When ZnCr<sub>2</sub>SnO<sub>6</sub> (space group R3, rhombohedral) is calculated with r²SCAN+U, the magnetization M is 0.60 μB per atom.

We ran HSE06 hybrid DFT on SnSb<sub>2</sub>O<sub>6</sub> (space group P-31m, trigonal) and found that its calculated energy gap is 2.26 eV.

We ran r2SCAN meta-GGA on La<sub>4</sub>AgAuN (space group Cmcm, orthorhombic) and found that its optical absorption per unit volume of a small spherical particle in water between 400 and 700 nm is 28 μm²/μm³ and its optical absorption per unit volume of a small spherical particle in water between 700 and 1350 nm is 7.8 μm²/μm³.

When Na<sub>4</sub>BaCu<sub>3</sub>F<sub>12</sub> (space group Im-3, cubic) is calculated with r2SCAN meta-GGA, the electron effective mass for density of states calculations is 40 m0, the N<sub>C</sub> (300 K) is 6.4e+21 per cm³, the energy difference from the first conduction band to the next with the same spin is 0.00 eV, the separation between E<sub>c</sub>↑ and E<sub>c</sub>↓ is 2.69 eV, the effective hole mass for density of states calculations is 47 m0 and the N<sub>v</sub> at 300 K is 8.2e+21 per cm³.

When Na<sub>3</sub>PmTb<sub>2</sub>Se<sub>6</sub> (space group C2/m, monoclinic) is calculated with r²SCAN+rVV10 shifted to the HSE06 gap (remark: 4f levels left out), the photon energy at which the direct absorption coefficient reaches 1 μm⁻¹ is 3.44 eV, the calculated absorption threshold measured from the band-gap energy is 0.87 eV, the photon energy at which the direct absorption coefficient reaches 10 μm⁻¹ is 3.51 eV, the α<sub>dir</sub>(589 nm) is 0.00 per μm and the limiting efficiency of a 0.5-micrometre-thick solar cell based on the direct absorption spectrum is 1.2 %.

We ran r2SCAN meta-GGA on LuAl (space group Pbcm, orthorhombic) and found that its unscreened Drude plasma frequency ħω_p is 2.61 eV, its lowest bare plasma energy over all polarisations is 2.15 eV, its lowest bulk plasmon energy is 14.65 eV, its quasi-static Q<sub>LSPR</sub> (−ε<sub>1</sub>/ε<sub>2</sub>) at 633 nm is 0.22, its fraction of incident sunlight absorbed by an opaque specimen is 40 % and its visible transmittance T<sub>vis</sub> at a film thickness of 10 nm is 25 %.

We ran r²SCAN+U shifted to the HSE06 gap on CrP3O9 (space group Cc) and found that its n(0) is 1.64, its high-frequency dielectric constant ε<sub>∞</sub> is 2.69, its n(589 nm) is 1.66, its long-wavelength birefringence is 0.028, its birefringence (λ = 589 nm) is 0.031 and its Abbe number (ν<sub>d</sub>) is 59.

We ran r²SCAN+rVV10 on Pb<sub>4</sub>Po<sub>3</sub>I<sub>2</sub> (space group C2/m, monoclinic) and found that its occupied I 5p band centre relative to the VBM is -2.59 eV.

We ran r2SCAN meta-GGA on Ca2MnPt7P3 (space group I-4m2) and found that its DOS at E<sub>F</sub> is 0.31 per eV per atom.

When tetragonal HoRu2P2 (space group #139) is calculated with r2SCAN meta-GGA, the average Bader volume of Ho is 14.9 Å³, the average Bader volume of Ru is 15.9 Å³ and the average Bader volume of P is 15.1 Å³.

When Fe<sub>3</sub>TiSb<sub>2</sub>(PO<sub>4</sub>)<sub>6</sub> (space group P1, triclinic) is calculated with r²SCAN+U, the atomic volume is 13.2 Å3/atom.

When Sc<sub>3</sub>NbCo<sub>4</sub> (space group I4/mmm, tetragonal) is calculated with r2SCAN meta-GGA, the atomic volume is 15.2 Å3/atom.

We ran r2SCAN meta-GGA on TiTa<sub>2</sub>Rh<sub>3</sub> (space group Cmmm, orthorhombic) and found that its DOS at E<sub>F</sub> is 0.79 per eV per atom.

We ran r2SCAN meta-GGA on Mg<sub>2</sub>HfPd<sub>9</sub> (space group P4/mmm, tetragonal) and found that its DOS at E<sub>F</sub> is 0.82 per eV per atom.

We ran r2SCAN meta-GGA on Mg<sub>6</sub>IrZn<sub>12</sub> (space group R-3, rhombohedral) and found that its unscreened Drude plasma frequency ħω_p is 5.07 eV, its lowest bare plasma energy over all polarisations is 4.46 eV, its lowest bulk plasmon energy is 12.60 eV, its quasi-static Q<sub>LSPR</sub> (−ε<sub>1</sub>/ε<sub>2</sub>) at 633 nm is 0.85, its fraction of incident sunlight absorbed by an opaque specimen is 25 % and its visible transmittance T<sub>vis</sub> at a film thickness of 10 nm is 18 %.

We ran r2SCAN meta-GGA on HfZrSbP (space group P-3m1) and found that its ħω_p is 2.51 eV, its square root of the mean-square Fermi velocity is 4.59 ×10⁵ m/s, its product of resistivity and mean free path is 39.6 ×10⁻¹⁶ Ω m², its minimum unscreened plasma frequency is 2.25 eV, its maximum Drude plasma frequency is 2.64 eV and its best-axis ρλ is 35.5 ×10⁻¹⁶ Ω m².